Formula, Space group, Functional, B_0 [GPa]
Li4MnVP3O12, P1, PET-OMat-S (machine-learned potential), 81
Al3GaGe4Se4, R-3m, rVV10, 36
TiWN, P4/nmm, PBEsol, 276
Ti₂MnRh₂AuGa₂, P4̄m2, r²SCAN, 197